Simulation summary

Q: What does r²SCAN shifted to the HSE06 gap give for schafarzikite-type MgSb2O4?
A: The n∞ is 2.05, the ε_inf is 4.19, the n at 589 nm is 2.12, the birefringence in the long-wavelength limit is 0.049, the birefringence at 589 nm is 0.063 and the Abbe number is 18.

Q: What does r²SCAN+rVV10 shifted to the HSE06 gap give for HoICl2 (C2/m)?
A: The n∞ is 1.87, the ε_inf is 3.50, the n at 589 nm is 1.92, the birefringence in the long-wavelength limit is 0.096, the birefringence at 589 nm is 0.113 and the Abbe number is 26.

Task: estimate the r²SCAN shifted to the HSE06 gap result for EuMgSi2O6 (C2/c).
Answer: n∞ 1.70, ε_inf 2.88, n at 589 nm 1.72, birefringence in the long-wavelength limit 0.024, birefringence at 589 nm 0.025 and Abbe number 45

Task: estimate the r²SCAN shifted to the HSE06 gap result for LiPaNSe (R-3m).
Answer: n∞ 4.84, ε_inf 23.5, n at 589 nm 2.26, birefringence in the long-wavelength limit 1.187, birefringence at 589 nm 0.779 and E_onset (direct absorption, α = 1/μm) 0.24 eV

Q: What does r²SCAN shifted to the HSE06 gap give for Li3Sc2AlS6 (C2/m)?
A: The n∞ is 2.42, the ε_inf is 5.88, the n at 589 nm is 2.57, the birefringence in the long-wavelength limit is 0.147, the birefringence at 589 nm is 0.199 and the Abbe number is 13.

Task: estimate the r²SCAN+rVV10 shifted to the HSE06 gap result for C10H9N3O4 (P-1).
Answer: n∞ 1.81, ε_inf 3.28, n at 589 nm 1.87, birefringence in the long-wavelength limit 0.408, birefringence at 589 nm 0.485 and Abbe number 16

Q: What does r²SCAN shifted to the HSE06 gap+SOC give for KYPo2 (R-3m)?
A: The n∞ is 2.77, the ε_inf is 7.65, the n at 589 nm is 3.85, the birefringence in the long-wavelength limit is 0.268, the birefringence at 589 nm is 0.818 and the E_onset (direct absorption, α = 1/μm) is 1.71 eV.

Task: estimate the r²SCAN+rVV10 shifted to the HSE06 gap result for Rb5TaS4F2 (Amm2).
Answer: n∞ 1.79, ε_inf 3.21, n at 589 nm 1.85, birefringence in the long-wavelength limit 0.015, birefringence at 589 nm 0.016 and Abbe number 17